r2SCAN+rVV10 gives interstitial silver in SnInScHgS₆ (P2/c) (remark: may include the filling of a band) an interstitial silver binding energy of 0.06 eV.
DFT-r2SCAN gives interstitial silver in rutile GeO₂ (P4₂/mnm) (remark: may include the filling of a band) an interstitial silver binding energy of -7.94 eV.
DFT-r2SCAN predicts that interstitial silver in In₂Ba₃N₄ (C2/c) (remark: may include the filling of a band) has an interstitial silver binding energy of -2.95 eV.
DFT-r2SCAN gives interstitial silver in Ta₂CrO₈ (Pnma) an interstitial silver binding energy of -0.41 eV, a relaxation volume of one Ag interstitial of -17.8 Å3 and a net cell magnetic moment change ΔM for one added Ag atom of 1 μB.
r2SCAN+rVV10 gives interstitial silver in VNa₃Se₄ (P2₁2₁2₁) an interstitial silver binding energy of -0.04 eV, a relaxation volume of one Ag interstitial of 20.8 Å3 and a net cell magnetic moment change ΔM for one added Ag atom of 1 μB.
r2SCAN+rVV10 gives interstitial silver in HfMg₂Te₄ (Cmmm) (remark: may include the filling of a band) an interstitial silver binding energy of -0.89 eV.
r2SCAN+rVV10 gives interstitial silver in Sn₂InCd₄Li₈SbTe₁₆ (P-4) (remark: may include the filling of a band) an interstitial silver binding energy of -0.24 eV.
r2SCAN+rVV10 predicts that interstitial silver in Sn₂In₃ScHg₂S₁₂ (C2/m) (remark: may include the filling of a band) has an interstitial silver binding energy of 0.06 eV.
r2SCAN+rVV10 predicts that interstitial silver in Hg₂GeTe₂Se₂ (C2) (remark: may include the filling of a band) has an interstitial silver binding energy of -0.62 eV.
r2SCAN+rVV10 predicts that interstitial silver in Ga₂Mg₂₉Te₃₂ (P-42m) (remark: may include the filling of a band) has an interstitial silver binding energy of -0.02 eV.
DFT-r2SCAN predicts that interstitial silver in AlWP₃O₁₂ (R-3) (remark: may include the filling of a band) has an interstitial silver binding energy of -0.52 eV.
r2SCAN+rVV10 gives interstitial silver in Ga₈Zn₆PbSe₂₀ (I-4) (remark: may include the filling of a band) an interstitial silver binding energy of -0.13 eV.
r2SCAN+rVV10 gives interstitial silver in SnMg₂Te₄ (I-4) (remark: may include the filling of a band) an interstitial silver binding energy of -0.52 eV.
r2SCAN+rVV10 predicts that interstitial silver in SnIn₂HgS₆ (I4₁/amd) (remark: may include the filling of a band) has an interstitial silver binding energy of 0.05 eV.
r2SCAN+rVV10 gives interstitial Ag in Mg30SnSe32 (Pm-3m) (remark: may include the filling of a band) an interstitial silver binding energy of 0.32 eV.
r2SCAN+rVV10 predicts that interstitial silver in In₂Se₂S (I4₁/amd) (remark: may include the filling of a band) has an interstitial silver binding energy of 0.13 eV.